formula & symmetry & method & DOS near EF (about ±0.2 eV) [states/eV per atom] & average Fermi velocity [10⁵ m/s] \\
\hline
orthorhombic PtY & Cmcm & rev-vdW-DF2 & 0.699 & 4.698 \\